DFT results

- Fe3MoO6 in Ia-3: r2SCAN+U (remark: the magnetic order is undecided) largest atom-resolved magnetic moment 3.40 Bohr magnetons, μ0M 0.00 T, E(lowest non-FM order) − E(FM) -8.7 meV per magnetic atom
- tetragonal Mn2FeOs in P4/mmm, tetragonal: r2SCAN largest atom-resolved magnetic moment 3.52 Bohr magnetons, μ0M 0.67 T, magnitude of the spin polarisation P at the Fermi energy 27 %, E(lowest non-FM order) − E(FM) -177 meV per magnetic atom